Calculated properties

Formula	Symmetry	Functional	Result
Ti3SnO8	P2, monoclinic	r2SCAN with independent particles and HSE06's gap	Abbe number 21.4; spread of the onset of absorption between polarisations 0.12 eV; electronic permittivity by independent particles 5.20; limiting solar efficiency of a film 500 nm thick 0.0 %; absorption coefficient at 589 nm 0.00 per μm
BaGa2SiS6	P1, triclinic	r2SCAN with independent particles and HSE06's gap	Abbe number 20.1; spread of the onset of absorption between polarisations 0.20 eV; electronic permittivity by independent particles 5.17; limiting solar efficiency of a film 500 nm thick 0.0 %; absorption coefficient at 589 nm 0.00 per μm
Cs2NaMoBr6	Fm-3m, cubic	r2SCAN+U+rVV10 with independent particles and r2SCAN+U+rVV10's gap	Abbe number 18.6; electronic permittivity by independent particles 3.61
LiYMo2O8	P-1, triclinic	r2SCAN with independent particles and HSE06's gap	Abbe number 29.6; spread of the onset of absorption between polarisations 0.16 eV; electronic permittivity by independent particles 4.09; limiting solar efficiency of a film 500 nm thick 0.0 %; absorption coefficient at 589 nm 0.00 per μm